DFT results

formula  space group  functional  excess enthalpy over a mechanical mixture of P$\bar{4}$2m AgIn$_5$Se$_8$ and P$\bar{4}$2m AgAl$_5$Se$_8$ [meV/atom]
Ag1 Al4 In1 Se8  No. 111  WC  -0.063